| Compound | Space group | System | Method | Remark | Result |
|---|---|---|---|---|---|
| fluorite-type PtGa2 | Fm-3m | r2SCAN structure | r2SCAN + spin-orbit coupling + Boltzmann transport with a constant relaxation time | the same calculation in r2SCAN missed its lab check on Hall coefficients for a constant mean free path | low-field ordinary Hall constant at 295 K (positive if hole-like) 1.04 ×10⁻¹⁰ m³/C |
| amorphous SiO2 with 4.1 OH/nm² | - | H2O adsorbed on a full inhibitor layer of trimethoxy(propyl)silane (bound by Si(nPr)(OMe)3 + H* → SiC5H13O2* + CH4O; 2.8 per nm²), 1.45 nm² cell | optB88-vdW//r2SCAN+rVV10 | r2SCAN+rVV10 missed its lab check on layers' densities and losses; one patch of a glass that a learned potential made; the slab has a lower form | ΔE_ads for the molecularly adsorbed state (negative = stable) -0.44 eV |
| 10-cation-layer free-standing (001) slab of α-PbO2-structured TiO2 (Pbcn) | - | indexed on a 4.5 × 5.5 × 4.9 Å cell, bare | r2SCAN+rVV10 | not checked against measurements | average Bader charge on the cations of cation plane 1, counting inwards from the surface (mean of the two sides) 2.29 e; average Bader charge on the cations of cation plane 2, counting inwards from the surface (mean of the two sides) 2.35 e; average Bader charge on the cations of cation plane 3, counting inwards from the surface (mean of the two sides) 2.35 e; average Bader charge on the cations of cation plane 4, counting inwards from the surface (mean of the two sides) 2.35 e; average Bader charge on the cations of cation plane 5, counting inwards from the surface (mean of the two sides) 2.35 e |
| first transition state in the aqueous cleavage of the Si-N bond of Si(NH2)3-NH2 (a cluster model of silicon nitride) by two HF | - | 3 further explicit waters, etchant at 1 mol/L, its parts already together, associative path; at this point: Si-F forms | ωB97M-V/SMD//B3LYP-D4 | - | Wiberg index of the scissile Si–N bond to the leaving group 0.52; charge of the central Si in Knizia's intrinsic atomic orbital scheme 1.75 e; intrinsic atomic orbital (IAO) charge of the departing nitrogen -0.79 e; WBI of the forming Si–F bond 0.19 |
| rhombohedral LaNi2Si | R-3m | - | DFT-r2SCAN | not checked against measurements | ρ₀λ product along a (constant mean free path approximation) 9.23 ×10⁻¹⁶ Ω m²; ρλ along the c axis at constant λ 26.1 ×10⁻¹⁶ Ω m²; orientation-averaged ρ₀λ figure of merit in the constant-mean-free-path approximation 11.8 ×10⁻¹⁶ Ω m² |
| a-SiCN:H with 39 at.% H (modeled as Si36N22C28H54) | - | reaction Si-CH3 + H2O → Si-OH + CH4 of one molecule with one Si-CH3 bond, at one 1.87 Å bond picked as typical, with the attacked Si bonded to 2 N and 2 C, and the leaving C to 3 H and 1 Si at angles of 110°, 111° and 113° to the bond, in the product | r2SCAN+rVV10 | the glass is a bond-switching model | d(Si–O) between the attacked atom and the O from the molecule 1.66 Å |
| amorphous Si3N4 surface with 4.3 NH2 nm⁻² and 4.3 NH nm⁻² | - | bis(tert-butylimido)bis(dimethylamido)molybdenum adsorbed on a full inhibitor layer of acetylacetone (enol) (bound by Hacac + NH2* → C5H7O2* + NH3; 3.4 per nm²), less one molecule per cell,, 1.16 nm² cell | transition-state theory on HSE06-D3(BJ)//r2SCAN+rVV10 | not checked against measurements; crowded by its periodic images; one patch of a glass that a learned potential made; the slab has a lower form; with estimated vibrations | Arrhenius parameter E_a of molecular desorption at 250 °C 0.78 eV; log10 of the molecular desorption rate constant in s⁻¹ at 150 °C 10.4; log10 of the molecular desorption rate constant in s⁻¹ at 250 °C 12.2 |
| 3C-gallium phosphide | - | H replacing P (H(P)), charge +2, H relaxed off the site, no free-carrier scattering | r2SCAN + T-matrix and Boltzmann transport | this method missed its lab check on dopants that give free carriers; the defect's scattering is probably a little low; rough, as an atom is too loosely held to be harmonic | defect concentration at which κ_latt(300 K) is 10% below its defect-free value 5.2e+17 cm⁻³; defect concentration at which κ_latt(300 K) is 50% below its defect-free value 1.1e+19 cm⁻³ |